Simulation summary

At the PBEsol ΔSCF on r2SCAN+rVV10 geometries level, an F atom (no bond to the surface; accepting 3 H bonds from N) of reacted ClF3 (split into ClF2 (with no bond to the surface) and F (on N)) on β-Si₃N₄(0001) (6.0 NH₂/nm², 6.0 NH/nm²) (coverage 0.67 per nm²) (remark: not checked against measurements; other products may be lower) shows an EB(F 1s) minus mean EB of the 3 F bonded to Cl in gaseous ClF₃ of -5.50 eV.
According to r2SCAN ΔSCF on r2SCAN+rVV10 geometries, an F atom (bonded to Ir of the surface; one of 3 alike) of reacted ClF3 (split into Cl (on Ir) and 3 × F (on Ir)) on Ir(111), with a quarter layer of O in fcc hollows (2×2) (coverage 0.98 per nm²) (remark: not checked against measurements; other products may be lower) has a ΔEB(F 1s) + Φ(adsorbate-free surface), relative to the average over 3 F bonded to Cl in gaseous ClF₃ of -5.63 eV, an initial-state part of the F 1s shift (relative to F bonded to Cl in gaseous ClF3, a mean over 3 such atoms, after adding the adsorbate-free surface's work function) of -2.27 eV and a final-state (screening) part of the F 1s shift (relative to F bonded to Cl in gaseous ClF3, a mean over 3 such atoms, after adding the adsorbate-free surface's work function) of -3.36 eV.
According to HSE06 ΔSCF on r2SCAN+rVV10 geometries, an F atom (bonded to Si of the surface) of reacted XeF2 (split into Xe (with no bond to the surface), CH3F (with CH3 from the slab, with no bond to the surface) and F (on Si)) on Si(111), with one CH3 on each top Si atom (coverage 0.87 per nm²) (remark: not checked against measurements; other products may be lower) has a chemical shift ΔEb of the fluorine 1s binding energy relative to fluorine bonded to xenon in XeF₂ vapour of -1.83 eV.
At the PBEsol ΔSCF on r2SCAN+rVV10 geometries level, an F atom (bonded to C; one of 6 alike) of intact adsorbed hexafluoroacetylacetone (enol) on bare TiN (100) substrate (coverage 0.86 per nm²) (remark: not checked against measurements; at best metastable, as a reacted form is lower) shows a core-level F 1s binding-energy shift (relative to F bonded to C in gaseous Hhfac, a mean over 6 such atoms, after adding the adsorbate-free surface's work function) of -3.62 eV.
According to PBEsol ΔSCF on r2SCAN+rVV10 geometries, an F atom (bonded to C, and to Mo of the surface; one of 2 alike) of intact adsorbed CF2 on adsorbate-free Mo (110) facet (coverage 0.89 per nm²) (remark: not checked against measurements; at best metastable, as a reacted form is lower) has a F 1s binding energy shift relative to F bonded to C in gas-phase CF₂ (work function of the adsorbate-free surface added) of -4.69 eV.
At the PBEsol ΔSCF on r2SCAN+rVV10 geometries level, an F atom (bonded to Al of the surface) of reacted F2 (split into 2 × F (on Al)) on bare AlN(10-10) (coverage 1.08 per nm²) (remark: not checked against measurements; other products may be lower) shows a BE(F 1s) − BE(F 1s, F bonded to F in F₂ gas) of -7.59 eV.
At the RPBE ΔSCF on r2SCAN+rVV10 geometries level, an F atom (bonded to Ta of the surface; one of 3 alike) of reacted ClF3 (split into Cl (on Ta) and 3 × F (on Ta)) on clean, distorted cubic TaN(100) surface (coverage 0.65 per nm²) (remark: not checked against measurements; the thin slab distorts; the surface is metastable, as it has a lower form; the slab is probably too thin, so it may be 0.4 eV off; other products may be lower) shows a ΔEB(F 1s) + Φ(adsorbate-free surface), relative to the average over 3 F bonded to Cl in gaseous ClF₃ of -5.58 eV.
At the r2SCAN ΔSCF on r2SCAN+rVV10 geometries level, an F atom (bonded to Al of the surface; accepting an H bond from O) of reacted HF (split into F (on Al) and H2O (with OH from the slab, with no bond to the surface)) on hydroxylated (0001)-oriented α-Al₂O₃ slab with 5.1 singly coordinated and 5.1 bridging OH groups per nm² (coverage 0.73 per nm²) (remark: not checked against measurements; other products may be lower) shows a chemical shift ΔEb of the fluorine 1s binding energy relative to fluorine bonded to hydrogen in HF vapour of -3.28 eV, a F 1s BE shift, initial-state part (reference: F bonded to H in gas-phase HF) of -0.77 eV and a final-state effect on the F 1s core-electron binding energy shift from F bonded to H in gaseous HF of -2.51 eV.
At the RPBE ΔSCF on r2SCAN+rVV10 geometries level, an F atom (bonded to Mo; 3.0 Å above the adsorbate-free surface's top heavy atom) of intact adsorbed MoF6 on clean CoSi₂(111) with the surface stacking sequence Si/Co/Si (coverage 0.91 per nm²) (remark: not checked against measurements; partly dissociated, with a bond stretched by over 18%; at best metastable, as a reacted form is lower) shows a F 1s binding energy shift relative to F bonded to Mo in gas-phase MoF₆ (work function of the adsorbate-free surface added) of -4.09 eV.
At the PBEsol ΔSCF on r2SCAN+rVV10 geometries level, an F atom (bonded to Mo, and to La of the surface; accepting 2 H bonds from O) of intact adsorbed MoF6 on hydroxylated hexagonal La₂O₃(0001) with a surface OH concentration of 10.0 × 10¹⁴ cm⁻² (coverage 0.83 per nm²) (remark: not checked against measurements; one of several forms of this termination; the surface is metastable, as it has a lower form; a bond of the surface opens; a little less sure, as it converged slowly) shows a chemical shift ΔEb of the fluorine 1s binding energy relative to fluorine bonded to molybdenum in MoF₆ vapour of -4.77 eV.
At the r2SCAN ΔSCF on r2SCAN+rVV10 geometries level, an F atom (bonded to C, and to Mg of the surface; F-C 1.44 Å, F-surface Mg 2.22 Å; one of 2 alike) of intact adsorbed hexafluorobutadiene on bare MgO (100) substrate (coverage 0.71 per nm²) (remark: not checked against measurements; at best metastable, as a reacted form is lower) shows a F 1s BE shift from gas-phase C₄F₆ F bonded to C with a 1.31 Å F–C bond of -3.69 eV, an initial-state part of the F 1s shift (relative to F bonded to C in gaseous C4F6, F-C 1.31 Å) of -2.09 eV and a final-state (screening) part of the F 1s shift (relative to F bonded to C in gaseous C4F6, F-C 1.31 Å) of -1.60 eV.
According to r2SCAN ΔSCF on r2SCAN+rVV10 geometries, an F atom (in F5W; bonded to W) of the adsorbed product of the step O-H* + WF6 → O-WF5* + HF on hydroxylated wurtzite ZnO(101̄0), with 3.0 terminal OH, 3.0 bridging OH and 3.0 H₂O per nm² of surface (coverage 0.75 per nm²) (remark: not checked against measurements; the product may have lower forms; less sure, as electrons probably drifted into a level that the hole pulls down) has a chemical shift ΔEb of the fluorine 1s binding energy relative to fluorine bonded to tungsten in WF₆ vapour of -3.61 eV and a final-state effect on the F 1s core-electron binding energy shift from F bonded to W in gaseous WF₆ of -1.09 eV.
At the r2SCAN ΔSCF on r2SCAN+rVV10 geometries level, an F atom (bonded to Cl) of intact adsorbed ClF3 on hydroxylated anatase TiO₂(001) slab with 4.7 terminally bound OH per nm² of surface (coverage 0.78 per nm²) (remark: not checked against measurements; the real surface's full reconstruction is left out; partly dissociated, with a bond stretched by over 18%; less sure, as electrons probably drifted into a level that the hole pulls down) shows an EB(F 1s) minus mean EB of the 3 F bonded to Cl in gaseous ClF₃ of -3.67 eV and a fluorine 1s shift, final-state (screening) part, relative to F bonded to Cl in gaseous ClF₃, averaged over 3 such atoms of -2.35 eV.
According to r2SCAN ΔSCF on r2SCAN+rVV10 geometries, an F atom (bonded to C of the surface) of reacted ClF3 (split into ClF (with no bond to the surface), CH3F (with CH3 from the slab, with no bond to the surface) and F (on Si)) on am-SiO₂ with a surface concentration of 4.1 Si-CH₃ moieties per nm² (coverage 0.69 per nm²) (remark: not checked against measurements; one small patch, and a learned potential made the glass; other products may be lower) has an EB(F 1s) minus mean EB of the 3 F bonded to Cl in gaseous ClF₃ of -1.97 eV, an initial-state contribution to the F 1s core-level shift relative to F bonded to Cl in gaseous ClF₃, a mean over 3 such atoms of -2.10 eV and a fluorine 1s shift, final-state (screening) part, relative to F bonded to Cl in gaseous ClF₃, averaged over 3 such atoms of 0.13 eV.
According to RPBE ΔSCF on r2SCAN+rVV10 geometries, an F atom (bonded to 3 Rh of the surface; one of 2 alike) of the adsorbed product of the step WF5* → WF4* + F* (earlier: WF6 dissociates at its bond to F) on adsorbate-free Rh (111) facet (coverage 1.01 per nm²) (remark: not checked against measurements; the product may have lower forms) has a F 1s binding energy shift relative to F bonded to W in gas-phase WF₆ (work function of the adsorbate-free surface added) of -5.47 eV.
At the PBEsol ΔSCF on r2SCAN geometries level, the F-C pair (Fᵢ–Cᵢ) in 4H-carborundum (P6₃mc, hexagonal) (4H polytype, charge -3, atom: F with 4 Si at 1.89 to 1.98 Å and 7 C at 2.30 to 2.43 Å, part of the defect) (remark: such values missed their lab check, which had only other elements) shows a F 1s core-level binding energy shift relative to substitutional F on the C site in charge state +1 of -3.10 eV.